Simulation summary

According to r2SCAN+rVV10, the (120) face of Y3Fe2Ru4 (P-1) has a surface energy σ of 2.2 J m⁻².